Simulation summary

Task: estimate the vdW-DF-cx result for orthorhombic Al2BGaN4 in Pmm2.
Answer: theoretical Eg (direct) 3.006 eV

Q: What does DFT-PBEsol give for tetragonal O5WZr in I4mm?
A: The theoretical Eg (direct) is 1.375 eV.